TPSS gives Mo$_2$SiGe in Pmmm, #47 (remark: doubtful: it includes the strain energy of another functional's geometry) a formation energy of 0.04 eV per atom.
DFT (PBEsol) predicts that KTl2TaSe4 in I-42m has a formation energy of -0.71 eV per atom.
r²SCAN+D3(BJ) predicts that Zn2Cd3Te5 in I-4m2 has a formation energy of -0.51 eV per atom.
hybrid DFT (HSE06) gives NaBa$_2$O$_6$I in Fm-3m, #225 a formation energy of -1.83 eV per atom.
rVV10 predicts that Cu$_2$VTeS$_3$ in Cm, #8 has a formation energy of -0.49 eV per atom.
r²SCAN+D3(BJ) gives Ca$_3$SbBr$_2$Cl in P4/mmm, #123 a formation energy of -2.12 eV per atom.
DFT (r2SCAN) gives TlLiZn$_3$O$_4$ in Cm, #8 a formation energy of -1.47 eV per atom.
DFT-LDA predicts that Na$_3$AlGa$_2$O$_6$ in C2/m, #12 (remark: doubtful: it includes the strain energy of another functional's geometry) has a formation energy of -2.42 eV per atom.
DFT (r2SCAN) predicts that In4NPSb2 in I-4 has a formation energy of -0.13 eV per atom.
DFT-LDA gives BaMgBO$_3$F in P-6, #174 a formation energy of -3.43 eV per atom.
DFT (r2SCAN) gives Ti$_4$PdPt$_3$Ge$_4$ in P-43m, #215 a formation energy of -0.90 eV per atom.
TM predicts that Sc$_4$YAlN$_6$ in Amm2, #38 has a formation energy of -1.74 eV per atom.
DFT (r2SCAN) predicts that MgSnSe$_2$ in P-3m1, #164 has a formation energy of -0.84 eV per atom.
DFT (PBEsol) gives BaPdO$_3$ in P6$_3$/mmc, #194 a formation energy of -1.54 eV per atom.
DFT (r2SCAN) gives CoCu$_2$ in P-62m, #189 a formation energy of 0.25 eV per atom.
r²SCAN+rVV10 predicts that InGa$_3$Al$_2$Sb$_6$ in Pmm2, #25 (remark: doubtful: it includes the strain energy of another functional's geometry) has a formation energy of -0.20 eV per atom.
SCAN predicts that WGeSi in C2/m (remark: doubtful: it includes the strain energy of another functional's geometry) has a formation energy of -0.08 eV per atom.
MACE-MPA-0 (machine-learned potential) gives Be$_2$GePbP$_4$ in I-4, #82 a formation energy of -0.11 eV per atom.
DFT (PBEsol) gives Ag2HgSiSe4 in I-42m a formation energy of -0.23 eV per atom.
DFT (r2SCAN) predicts that SrCdSi in I-4m2, #119 has a formation energy of -0.39 eV per atom.
MACE-MPA-0 (machine-learned potential) gives InGa$_2$BSb$_4$ in R3m, #160 a formation energy of 0.13 eV per atom.
HSE06+D3(BJ) predicts that ZrPt2Se3Te3 in P3m1 has a formation energy of -0.66 eV per atom.
vdW-DF3-opt1 gives Y$_6$C$_3$Se$_2$S in C2/m, #12 a formation energy of -1.37 eV per atom.
BEEF-vdW gives Pb$_3$Hg$_2$S$_3$Te$_2$ in R3m, #160 (remark: doubtful: it includes the strain energy of another functional's geometry) a formation energy of -0.24 eV per atom.